DFT results

* orthorhombic SnGeSi in Pmm2, #25: r²SCAN density of states within about 0.4 eV of the Fermi level 0.071 states/eV per atom